Au5Ag6Zn (space group Immm), (001) surface, 12.0 Å film by HSE (remark: doubtful: it includes the strain energy of another functional's geometry) -> surface energy per unit area 0.9 J m-2
RbFeS2 (space group C2/c), (001) surface, 4.8 Å film by LDA (remark: doubtful: it includes the strain energy of another functional's geometry) -> surface energy per unit area 0.7 J m-2
Pb3SSe2 (space group P21/m), (010) surface plane, 4.3 Å thick film by r²SCAN -> surface energy per unit area 0.2 J m-2
V-Rh-Pt compound V5RhPt4 (space group P4/mmm), (110) surface plane, 7.6 Å thick film by HSE (remark: doubtful: it includes the strain energy of another functional's geometry) -> surface energy per unit area 2.9 J m-2
strontium ruthenium oxide Sr2Ru3O8 (space group C2/m), (110) surface plane, 5.4 Å thick film by r²SCAN -> surface energy per unit area 0.9 J m-2
strontium antimonide Sr2Sb (space group I4/mmm), (100) surface plane, 12.4 Å thick film by GGA-PBEsol -> surface energy per unit area 0.5 J m-2
Mn-Fe-Al compound Mn2Fe3Al4 (space group P-3m1), (10-10) surface plane, 7.1 Å thick film by GGA-PBEsol -> surface energy per unit area 2.3 J m-2
LiBeAs (space group P63mc), (11-20) surface, 9.6 Å film by PBEsol+D3(BJ) (remark: doubtful: it includes the strain energy of another functional's geometry) -> surface energy per unit area 1.5 J m-2